First-principles data

Vanadium replacing S in gold(II) sulfate (AuSO4) in Pbca was studied in the study of a defect in HSE06 (with r2SCAN+rVV10's lattice and size correction), where its depth of the defect donor level from the conduction band edge (HSE06 hybrid functional) equals 1.96 eV, its EA − E_VBM of the defect (HSE06) equals 1.46 eV and its min(ET − EV, EC − ET) for the deepest defect level in HSE06 equals 1.46 eV.
GdRu2Si in Cmcm was studied in DFT (r2SCAN), where its bulk modulus K equals 158 GPa.
Hf5OsSb2 in I4/mcm was studied in DFT (r2SCAN), where its mass density equals 12.99 g cm⁻³, its energy relative to the most stable decomposition products equals 27 meV atom⁻¹, its E_coh equals 6.19 eV atom⁻¹ and its electronic density of states at the Fermi level N(EF) equals 0.66 per eV per atom.
a (11-20)-oriented ordered Mg0.2Zn0.8O surface in P3m1 was studied in DFT (r2SCAN), where its ionization potential equals 5.9 eV.
Within DFT (PBEsol), LaScSb in I4/mmm is found to have a bulk modulus K of 67 GPa.
Pd2AuSn2 in P3m1 was studied in DFT-LDA, where its V/N equals 19 Å³/atom.
Within DFT (r2SCAN), the (110) surface of calcium molybdate (CaMoO4) in C2/m is found to have an ionization potential of 6.9 eV.
Within DFT (r2SCAN), Hf3Fe8Ga in R3m is found to have a maximum local moment m_max of 2.43 μ_B, a μ_0M_s of 1.06 T, an absolute value of the spin polarization at EF of 13 % and an energy gain of the FM state over the most stable alternative spin configuration of 29 meV per magnetic atom.
Within the study of a defect (r2SCAN+rVV10, against HSE06's band edges), Ta replacing Mo (Ta_Mo) in ordered W0.75Mo0.25Se2 in P-6m2 is found to have a defect formation energy at mid-gap under the most favorable growth conditions of -0.47 eV.
Within DFT (r2SCAN), TaCo2B2 in C2/m is found to have a mass density of 10.97 g cm⁻³, an energy relative to the most stable decomposition products of 145 meV atom⁻¹, an E_coh of 6.32 eV atom⁻¹ and an electronic density of states at the Fermi level N(EF) of 0.40 per eV per atom.
La7Ir5 in C2/m was studied in r2SCAN+rVV10, where its mean surface energy of the equilibrium morphology equals 0.848 J m⁻², its surface area fraction of the dominant form on the equilibrium crystal shape equals 40 %, its flatness of the Wulff polyhedron equals 1.56, its elongation of the equilibrium crystal shape equals 1.23, its Wulff shape sphericity Ψ equals 0.86 and its formation energy of a 5-nanometer particle equals -0.469 eV atom⁻¹.
Within r2SCAN+rVV10, Sc2FeSi2 in C2/m is found to have a V/N of 16 Å³/atom.